When ordered Hf₀.₇₅Zr₀.₂₅O₂ in P4̄2m is calculated with HSE06, the calculated widest gap near the Fermi level is 6.101 eV and the calculated gap between filled and empty levels is 6.101 eV.
When a 2D sheet of SrPb₂Sn₃O₆ is calculated with WC (remark: doubtful), the electron affinity is 1.23 eV.
When ordered GaSb₀.₅P₀.₅ in P4̄m2 is calculated with PBEsol+D3, the bulk modulus is 68 GPa.
We ran PBEsol on the In₃GaN₃As(112̄0) surface in P3m1 (7.1 Å film) and found that its surface energy is 0.56 J/m2.
When a neutral Cu interstitial in Sn2GeSSe5 in P1 (36-atom cell, from the pure elements) is calculated with PET-OMAD-S+D3(BJ) (machine-learned potential), the formation energy is 0.07 eV.
We ran SevenNet-l3i5 (machine-learned potential) on the WMoGeSi₃(010) surface in Amm2 (9.1 Å film) and found that its surface energy is 1.49 J/m2.
We ran PBEsol on MgGaN in P4/nmm and found that its lowest optical phonon at the zone centre (negative if imaginary) is 131.6 cm⁻¹.
We ran PBE on the TaNbCN(112̄0) surface in P3m1 (4.5 Å film) and found that its density of states within about 0.2 eV of the Fermi level is 0.709 states/eV per atom.
We ran PET-OMAD-S (machine-learned potential) on Hf substituting for Ta in YTaC2 in R-3m (1 in 7) and found that its substitution energy is 0.01 eV.
When neutral interstitial H in NbWS₃Se in P3m1 (24-atom cell) is calculated with LDA, the density of states within about 0.4 eV of the Fermi level is 0.288 states/eV per atom.
When a 2D sheet of HfZrSe₂Te₂ in Pm (2 layers) is calculated with LDA, the density of states within about 0.2 eV of the Fermi level is 0.217 states/eV per atom.
We ran LDA on a neutral Na vacancy in K2NaCl3 in P-3m1 (under -1.2% of biaxial strain in the (0001) plane ({111} on the underlying cubic axes), 24-atom cell, from the pure elements) (remark: doubtful: it includes the strain energy of another functional's geometry) and found that its formation energy is 5.25 eV.
We ran PBEsol+U on the FeSbAs(100) surface in Pmn2₁ (7.6 Å film) (remark: doubtful: it includes the strain energy of another functional's geometry) and found that its surface energy is 1.42 J/m2.
We ran GFN1-xTB (tight binding) on ordered Sn₀.₂₅Si₀.₇₅ in C2/m and found that its bulk modulus is 84 GPa.
When the ZnSn₂O₅(001) surface in Cmcm (10.4 Å film) is calculated with HSE06@PBE, the calculated band gap is 2.21 eV.
We ran PBE on the CaMg₂Sb₂(0001) surface in P3̄m1 (22.7 Å film) and found that its electron affinity is 2.84 eV.
We ran PBEsol on a neutral vacancy on the Ga sublattice (site 5 of 5) in ordered GaAs₀.₆Sb₀.₄ in Cm (30-atom cell, from the pure elements) (remark: doubtful) and found that its formation energy is 1.59 eV.
When a Cr atom occupying a Mo lattice site (next to 6 Se) in MoSeTe in P6̄m2 (1 in 8) is calculated with rev-vdW-DF2 (remark: doubtful), the lattice constant a is 3.408 Å, the lattice constant c is 13.49 Å, the mean distance from the doped site to its 6 nearest neighbours is 2.492 Å and the change in volume per atom is -0.831 %.
We ran revPBE on a neutral vacancy on the Ti sublattice in TiNbH₄ in R3̄m (24-atom cell) and found that its density of states within about 0.4 eV of the Fermi level is 0.304 states/eV per atom.
We ran PBE0@PBE on a sheet of In6Se5S in Cm (2 layers) and found that its calculated smallest direct gap is 2.347 eV.
We ran r2SCAN+rVV10 on a neutral vacancy on the Si sublattice (site 1 of 2) in Pd₆GeSi₂ in P3 (27-atom cell, from the pure elements) (remark: doubtful: it includes the strain energy of another functional's geometry) and found that its formation energy is 2.85 eV.
We ran PBEsol on the La₃YO₆(112̄0) surface in P3m1 (5.8 Å film) and found that its electron affinity is 1.27 eV.
When AlGa5As2Sb4 in C222 is calculated with LDA, the mean electron effective mass is 0.02 m_e.
When ZnHgB₄C₂Si₂ in Pm is calculated with SCAN (remark: doubtful: it includes the strain energy of another functional's geometry), the formation energy is 0.43 eV/atom.
We ran PBE on the TiAu₃(100) surface in I4/mmm (6.4 Å film) and found that its mean distance to the nearest neighbour is 2.792 Å, its distance between the film's outermost nuclei is 4.423 Å and its shortest distance between two atoms is 2.730 Å.
When VMnAlC in P6̄m2 is calculated with PBE, the lattice constant a is 2.888 Å and the lattice constant c is 12.70 Å.
We ran PBEsol on Cu₆Zn in R3̄m and found that its density of states within about 0.2 eV of the Fermi level is 0.281 states/eV per atom.
When P substituting for S (site 4 of 5) in Mg3Zn3S5Se in P3m1 (5% P) is calculated with PBE, the lattice constant a is 3.969 Å, the lattice constant c is 19.58 Å, the mean distance from the doped site to its 4 nearest neighbours is 2.454 Å and the change in volume per atom is 0.375 %.
We ran LDA on Ba₂Ca₂Hf₃TiO₁₂ in P4̄ and found that its hole mass (harmonic mean over directions) is 1.214 m_e and its energy of mixing from BaCaTi2O6 and BaCaHf2O6 in the I-42m structure is 6.950 meV/atom.
When ordered In₀.₄Al₀.₆As in R3m is calculated with PET-OMAD-S (machine-learned potential) (remark: without LO-TO splitting), the highest zone-center phonon frequency is 365 cm-1.
We ran r2SCAN+D3(BJ)-ATM on a neutral N vacancy (next to 6 Al) in ScAl3N4 in Pm-3m (32-atom cell, from the pure elements) and found that its formation energy is 6.30 eV.
We ran MACE-MPA-0+D3(BJ) (machine-learned potential) on LaLu₅Sc₂O₁₂ in Cm and found that its bulk modulus is 143 GPa.